{"formula": "WMo₃", "sg": "No. 123", "case": "+0.75% biaxial strain in the (001) plane", "xc": "PBEsol", "lattice constant a [Å]": 3.157, "lattice constant c [Å]": 6.241, "density [g/cm³]": 12.59, "mean distance to the nearest neighbour [Å]": 2.723, "shortest distance from W to its first shell of neighbours [Å]": 2.726, "longest distance from W to its first shell of neighbours [Å]": 2.726}